DFT results

At the HSE06//r2SCAN+rVV10 level, the removal of one surface atom as GaH(g) on H-covered GaAs(110) at a coverage of 3.0 H atoms/nm², starting from the clean surface (A = 1.35 nm² per surface cell) (remark: not checked against measurements; an upper bound) shows a ΔE_rem (minimum over sites found, any ligands supplied by the surface) of 3.74 eV.

At the r2SCAN+rVV10 level, one CO2 molecule in amorphous As2Se3 (at one cell's lowest site, centred 3.07 Å from the nearest atom of the undisturbed glass, closest contact O to Se 3.29 Å, at rest) (remark: a learned potential made the glass) shows a 7th highest harmonic frequency from the guest-only partial Hessian of 70 cm⁻¹, a 8th highest harmonic frequency from the guest-only partial Hessian of 60 cm⁻¹ and a 9th highest harmonic frequency from the guest-only partial Hessian of 40 cm⁻¹.

At the r2SCAN+rVV10 level, aniline adsorbed on bare 4H-SiC(11-20) (non-dissociative adsorption, θ = 0.93 nm⁻²) shows a length of the shortest adsorbate-to-surface N-Si bond of 1.98 Å, a length of the shortest adsorbate-to-surface C-Si bond of 1.88 Å, a minimum C–C bond length, adsorbate to surface of 1.58 Å, a largest change in carbon-carbon bond length on adsorption of 0.206 Å, a largest-magnitude change in C-N bond length on adsorption (signed) of 0.163 Å and a largest-magnitude change in N-H bond length on adsorption (signed) of 0.031 Å.

According to optB88-vdW//rev-vdW-DF2, the reaction Al(EtCp)(CH3)* → Al(CH3)* + (EtCp)* on Al-terminated NiAl(100) (remark: this method puts whole depositions too far uphill; an adsorbate's ring lies on the surface, and has nearly left its metal) has a reaction energy relative to isolated adsorbed species, without coadsorbate interactions of -1.16 eV.

According to DD-PBE0 on HSE06 geometries, a nearest-neighbor C_O–Zn_Al pair in sapphire (aluminum(III) oxide) (charge -1, spin 1, about C1 symmetry, nucleus: Zn with 4 O at 1.95 to 2.16 Å and 1 C at 2.14 Å, part of the defect, 2.14 Å from the atom with the most spin) (remark: the isotropic part lacks core polarization) has an a_iso(⁶⁷Zn) of 29.3 MHz and a ⁶⁷Zn anisotropic hyperfine constant b (A∥ = a + 2b) of 4.91 MHz.

According to DD-RSH-CAM, a Hf_Mg center in cubic MgZn3Se4 (P-43m) (alloy with ordered site occupancies) has a maximum stable charge state, q_max of 2 e and a lowest stable defect charge state of 0.00 e.

According to HSE06 on r2SCAN+rVV10 geometries, wurtzite AlN alloyed with Si at 2.08% of the metal sites and C at 2.08% of the non-metal sites (stress-free, single Al47SiCN47 special quasirandom structure, lowest-barrier path found without constraints for polarization reversal in 48 formula units) has a computed band gap Eg (at the transition state) of 4.92 eV.

At the r2SCAN on r2SCAN+rVV10 geometries level, the reaction B-N + HCl → B-Cl + H-N of one molecule with one B-N bond in amorphous sp²-BN (arithmetic mean across 3 typical bonds) (remark: the same calculation in r2SCAN+rVV10 missed its lab check on reaction energies; the glass is a bond-switching model; many such bonds gave no path) shows an energy of reaction from the separated gas molecule and glass, negative when energetically favored of 0.70 eV.

At the HSE06 on r2SCAN geometries level, an O atom (bonded to 1 In and 2 Ga; 2.52 Å from the defect) at interstitial H (charge -1; as a hydroxyl; nearest metals Ga at 2.4 Å, Ga at 2.5 Å, Ga at 2.7 Å, Ga at 2.8 Å and In at 3.2 Å) in amorphous In-Ga oxide (In:Ga = 1:2) (remark: such values missed their lab check; a learned potential made the glass; it may ionize in a larger cell; metals trap two of the electrons, and in HSE06 such forms are almost never as stable as charge +1) shows a ¹⁷O quadrupole coupling constant (C_Q) of 5.91 MHz.

According to r2SCAN+rVV10//rev-vdW-DF2, atomic O adsorbed on Rh(111) precovered with 1.9 (MeCp) per nm² (1.57 nm² cell) (remark: the same calculation in rev-vdW-DF2 missed its lab check on clean surfaces; the slab's lower magnetic state isn't used; the clean surface's cell may differ in width) has an adsorption energy difference from the bare surface (positive if weaker) of 0.04 eV.

At the DFT-HSE06 level, Cu on Zn's site in zinc-blende ZnS (F-43m) (net spin 1 μB at charge 0 and 0 μB at charge -1) (remark: such values missed their lab check) shows an energy released on relaxing charge state 0 from the equilibrium geometry of charge state -1 to its own of 0.26 eV, a S (q = 0, from the q = -1 geometry) of 12, an effective vibrational energy ħΩ of the charge 0 state along the 0/-1 configuration coordinate of 17 meV, an energy released on relaxing charge state -1 from the equilibrium geometry of charge state 0 to its own of 0.27 eV, a S (q = -1, from the q = 0 geometry) of 12 and an effective vibrational energy ħΩ of the charge -1 state along the 0/-1 configuration coordinate of 18 meV.

At the ωB97M-V/C-PCM//B3LYP-D4 level, the cleavage of the Si–O bond by HF in water for the Si(OH)2F-OSi(OH)3 cluster model of SiO2 (extra explicit waters: 2, etchant: 1 M, mechanism: associative) (remark: this method missed its lab check; the change with temperature is unreliable) shows a lg(k/s⁻¹) per bond from Eyring theory at 80 °C and c(etchant) = 1 mol/L of 3.9.

According to ωB97M-V with measured sublimation enthalpies and rev-vdW-DF2's formation energy of the solid, the reaction 3/2 [RhCl(CO)2]2(g) + 8 SiH2I2(g) → Rh3Si4(s) + 4 SiI4(g) + 6 CO(g) + 13/2 H2(g) + 3 HCl(g) (remark: this method missed its lab check) has an enthalpy of reaction at 298 K of -3.53 eV.

According to rev-vdW-DF2, an ordered monolayer of the thiol C2H6S (R-SH → RS* + H*, R = ethyl, H* on a surface anion) on bare wurtzite ZnO(10-10) (remark: this kind of calculation missed its lab check) has a grafting density giving the lowest per-molecule energy (of 2.98, 3.98 and 4.47) of 2.98 molecules/nm².

According to DFT-r2SCAN, Si substituting for Ga at the P core of a 30° Shockley partial in cubic gallium monophosphide (GaP) (F-43m) (Burgers vector 1/6⟨112⟩, line along ⟨110⟩, glide plane (111), core structure: glide set, with its core atoms paired along the line, one defect per 15.4 Å of line) (remark: this method missed its lab check in Si; the core shifts or is rebuilt, so it depends on the defects' spacing; includes the potential of a charged line, which depends on the cell) has a defect–dislocation interaction energy, attraction counted as positive, Fermi energy 0.29 eV above the valence band edge of 0.08 eV and a defect–dislocation interaction energy, attraction counted as positive, Fermi energy 1 eV above the valence band edge of 0.69 eV.

At the RPBE on rescaled r2SCAN geometries level, a F_i center in cubic cobalt disilicide (CoSi2) (Fm-3m) (preferred site, F chemical potential from F2(g)) (remark: not checked against measurements) shows a heat of solution without zero-point correction of -0.27 eV and a ZPE-corrected solution energy (ZPE from r2SCAN) of -0.26 eV.